Tl₂VF₆ (Fm3̄m), -0.8% uniaxial strain along [111] by SCAN+rVV10 => computed energy band gap 0.00 eV